| Compound | Symmetry | Case | Method | Result |
|---|---|---|---|---|
| Zr₂SSeTe₂ | P3m1, no. 156 | pressurized to 0.5 GPa | SOGGA11 | electronic DOS in a window of about ±0.2 eV centered on the Fermi energy 0.185 states/eV per atom |
| BaRh₂Sb₂ | I4/mmm, no. 139 | - | HISS | C33 77.16 GPa; C44 39.77 GPa; Voigt-Reuss-Hill Poisson ratio ν_VRH 0.268; aggregate compressional wave velocity V_P 3.943 km s⁻¹; aggregate shear-wave velocity V_S 2.221 km s⁻¹; Debye temperature (elastic) 253.8 K |